First-principles data

BaCaV₂Ni₂Sb₄ [C222] by AM05 (remark: doubtful: it includes the strain energy of another functional's geometry) -> excess enthalpy over a mechanical mixture of I4̄m2 BaVNiSb₂ and I4̄m2 CaVNiSb₂ 16.38 meV atom⁻¹